Computed values

crystal; case; method; remark; result
Ru(0001)-(2×2) with 0.25 ML of O in hcp sites; "surface Ru atom (bonded to O and 9 Ru, and to O of the adsorbate; 1.1 Å below the adsorbate-free surface's top heavy atom) beside adsorbed atomic O, 0.99 nm⁻² coverage"; PBEsol ΔSCF on r²SCAN+rVV10 geometries; a bond of the surface opens; "ruthenium 3d5/2 electron binding energy below the Fermi level after calibration against a single experimental peak 280.29 eV; Ru 3d5/2 chemical shift referenced to the substrate's own Ru 3d5/2 line 0.30 eV"
bare RuAl(110) surface; "surface Ru atom (bonded to H, 6 Al and 4 Ru; level with the adsorbate-free surface's top heavy atom; one of 2 alike) beside reacted SiH4 (split into SiH2 (on Ru) and 2 × H (on Ru)), 1.00 nm⁻² coverage"; RPBE ΔSCF on r²SCAN+rVV10 geometries; "its lab check passed, but had no case like this; its calibration, in a metal, may not carry over; other products may be lower"; ruthenium 3d5/2 electron binding energy below the Fermi level after calibration against a single experimental peak 278.69 eV